Calculated properties

PET-OMAD-S (machine-learned potential) predicts that VGe2Sb [R3m] has a C44 of 31.19 GPa, a ν (Hill average) of 0.354, a longitudinal sound velocity vl (polycrystalline) of 4.012 km/s, a polycrystalline transverse sound velocity of 1.908 km/s and a θD from elastic constants of 239.1 K.